First-principles data

At the AMSET (on r²SCAN's bands) level, rhombohedral WScN3 (R-3) (wavelength: 355, thickness: 2000, diameter: 80, bias: 5, gap: HSE06, bands: semilocal) shows a mobility of electrons in the photodiode of 47.1 cm²/(V s) and a mobility of holes in the photodiode of 32.4 cm²/(V s). At the r²SCAN+rVV10 level, trigonal TiHfAg4Se6 (P3) shows a density of 6.77 g/cm³ and a cohesive energy of 4.07 eV/atom. According to r²SCAN, tetragonal BiPd2Y5 (I4/mcm) has a bulk modulus of 66 GPa. At the r²SCAN+rVV10 level, tetragonal Bi2ZnCdLi2 (P-4m2) shows a calculated band gap of 0.00 eV. At the r²SCAN+U level, delafossite AlCuO2 (R-3m) (temperature: 300) shows a lattice thermal conductivity along c at 300 K by the Boltzmann equation in r2SCAN+U of 72.70 W/(m K). Experiment gives it a thermal conductivity of 3.5 W/(m K) (delafossite, 298 K, bulk material). According to r²SCAN+rVV10, rhombohedral SnInNaP2 (11-20) (R3m) has a surface energy of 0.95 J/m². At the r²SCAN with the gap of HSE06, with independent particles level, rhombohedral Sr6ScGaB6O18 (R-3) shows a film's extinction coefficient k at 193 nm of 0.00 and a film's refractive index n at 193 nm of 1.96. At the PBEsol level, cubic CdYLa6 (Fm-3m) shows a density of 6.78 g/cm³, an energy above competing phases of 29 meV/atom and a states at Fermi level of 1.16 per eV per atom. According to r²SCAN, triclinic FeHg3O6 (1-11) (P-1) has a surface energy of 0.82 J/m². At the r²SCAN level, monoclinic RuCo3B5 (Cm) shows a formation energy of -0.05 eV per atom. At the Boltzmann equation in r²SCAN+U, with Mg's mass set to 58.7 level, rhombohedral NiMgO2 (R-3m) (temperature: 300, mass of: Mg, mass: 58.7) (remark: without scattering by spins) shows a lattice thermal conductivity along b at 300 K by the Boltzmann equation in r2SCAN+U, with one element's mass changed of 25.22 W/(m K) and a lattice thermal conductivity along c at 300 K by the Boltzmann equation in r2SCAN+U, with one element's mass changed of 26.48 W/(m K). According to HSE06, orthorhombic PdSrO3 (Pnma) (carriers: electrons) has an electron mass in HSE06, in the lightest direction of 0.74 mₑ, an electron mass in HSE06, in the heaviest direction of 0.88 mₑ, an assured density-of-states mass of the electrons in HSE06 of 2.24 mₑ, a complexity factor of the electrons in HSE06 of 9.6, an assured complexity factor of the electrons in HSE06 of 4.5 and a least vertical distance from the electrons' band to the next, near its edge, in HSE06 of 0.00 eV.